Calculated properties

compound & case & functional & remark & interatomic potential at 1.2 Å [eV] & interatomic potential at 1.3 Å [eV] & interatomic potential at 1.4 Å [eV] & interatomic potential at 1.5 Å [eV] & interatomic potential at 1.6 Å [eV] & interatomic potential at 1.8 Å [eV] \\
\hline
isolated neutral Hf–Tl diatomic system & lowest state found, E(AB) − E(A) − E(B) & scalar-relativistic Hartree-Fock & not checked against measurements; lacks spin-orbit coupling, which matters here & 137.9 & 92.03 & 62.39 & 42.86 & 29.77 & 14.53 \\